Calculated properties

[r2SCAN+rVV10] Y4Bi2TeSe [P2/m, No. 10]: interband ε_2 at 0.5 eV = 15, interband ε_2 at 0.75 eV = 6.2, interband ε_2 at 1 eV = 3.6, interband ε_2 at 1.25 eV = 4.3, interband ε_2 at 1.5 eV = 4.5, interband ε_2 at 2 eV = 6.6